At the DD-PBE0 on HSE06 geometries level, interstitial C next to interstitial O in diamond cubic Si (space group Fd-3m) (charge +1, spin 1/2, about Cs symmetry, nucleus: Si with 4 Si at 2.32 to 2.36 Å, 3.38 Å from the atom with the most spin, mean of 2 alike) (remark: sensitive to the k-mesh; rough, as it's sensitive to the k-mesh; the isotropic part lacks core polarization) shows an isotropic ²⁹Si hyperfine coupling a of -41.8 MHz and an axial ²⁹Si hyperfine coupling b (A∥ = a + 2b) of -5.04 MHz.